Computed values

According to r²SCAN+rVV10, one He atom in organosilicate glass (SiCOH) with two methyl groups to three Si (modelled as Si27C18O45H54) (at one cell's bottleneck, centred 2.26 Å from the nearest atom of the undisturbed glass, closest contact He to H 2.45 Å) (remark: not checked against measurements; the glass is a bond-switching model; what the saddle joins is unconfirmed; the barrier is only a lower bound for its path) has a permeation energy barrier ΔE_perm (top of the easiest pathway through the glass, with the free gas as zero) of 0.03 eV, a diffusion activation energy E_D (maximum along the most favourable pathway through the glass, measured from the most stable site) of 0.05 eV and a ZPVE contribution to the permeation energy barrier of 0.02 eV.

According to ωB97M-V//r²SCAN+rVV10, bis(cyclopentadienyl)dihydridomolybdenum adsorbed on a full inhibitor layer of (dimethylamino)trimethylsilane (bound by SiMe3(NMe2) + H* → SiC3H9* + C2H7N; 2.7 per nm²) on amorphous Al2O3 with 7.2 OH per nm² (1.11 nm² cell) (remark: not checked against measurements; one patch of a glass that a learned potential made; the slab has a lower form) has a molecular adsorption energy (negative if bound) of -0.77 eV.

At the RPBE//r²SCAN+rVV10 level, the reaction SiMe2(nOct)(NMe2) → SiMe2(nOct)* + NMe2* (SiMe2(nOct)(NMe2) = (dimethylamino)dimethyl(octyl)silane) on bare Mo(110) surface (lateral cell area: 1.54 nm²) (remark: not checked against measurements) shows a reaction energy from the separated reactants to the adsorbed products, with the surface annealed of 0.57 eV.

According to RPBE//r²SCAN+rVV10, the reaction F(g) → F(surface) on F-covered Cu(110) at a coverage of 22.3 F atoms/nm², starting from the clean surface (lateral cell area of 0.72 nm²) (remark: r2SCAN+rVV10 missed its lab check; a rebuilt layer, which a real surface needn't reach) has an average reaction energy from zero to this coverage of -3.19 eV.